Computed values

| compound | system | method | remark | result |
|---|---|---|---|---|
| the reaction N2* → 2 N* on Mo(110) precovered with 5.3 CN per nm² | 1.12 nm² cell | harmonic transition-state theory on RPBE//rev-vdW-DF2 | the layer rearranges into a higher form than its reference, and a lower one may exist; the reactant is unbound in this method, so this means little | log10 of the forward rate coefficient in s⁻¹ at 200 °C 4.8; log10 of the forward rate coefficient in s⁻¹ at 300 °C 6.2; log10 of the forward rate coefficient in s⁻¹ at 400 °C 7.2 |
| CH3C(O)CHCCHC* + O* -> CH2C(O)CHCCHC* + OH* on Ru (0001) | - | harmonic transition-state theory on rev-vdW-DF2 | this method missed its lab check on barriers; the barrier may be too low, as DFT didn't follow the whole path | log10 k$_{fwd}$ (s⁻¹ per site, unit coverages) at 200 °C -2.4; log10 k$_{fwd}$ (s⁻¹ per site, unit coverages) at 300 °C 0.2; log10 k$_{fwd}$ (s⁻¹ per site, unit coverages) at 400 °C 2.1; 300 °C reverse rate constant per site at unit coverages, log10(k/s⁻¹) 3.6 |
| the reaction O3* → O2* + O* on Ir(111) precovered with 5.8 O per nm² | 1.03 nm² cell | harmonic transition-state theory on r2SCAN+rVV10//rev-vdW-DF2 | the same calculation in rev-vdW-DF2 missed its lab check on clean surfaces' barriers; an adsorbed state may be short-lived; it may split as it lands; no saddle was found on the path | log10 of the forward rate coefficient in s⁻¹ at 200 °C 12.9; log10 of the forward rate coefficient in s⁻¹ at 300 °C 13.0; log10 of the forward rate coefficient in s⁻¹ at 400 °C 13.1 |
| the reaction Rh(acac)(cod)* → Rh(CH3C(O)CHC(CH2)O)(cod)* + H* on Rh(211) | acac: acetylacetonate, cod: 1,5-cyclooctadiene | harmonic transition-state theory on r2SCAN+rVV10//rev-vdW-DF2 | the same calculation in rev-vdW-DF2 missed its lab check on barriers; the slab's lower magnetic state isn't used | log10 of the forward rate coefficient in s⁻¹ at 200 °C 9.1; log10 of the forward rate coefficient in s⁻¹ at 300 °C 9.7; log10 of the forward rate coefficient in s⁻¹ at 400 °C 10.1; 300 °C reverse rate constant per site at unit coverages, log10(k/s⁻¹) -2.5; log10 of the reaction probability per gas-surface collision at 300 °C 0.0 |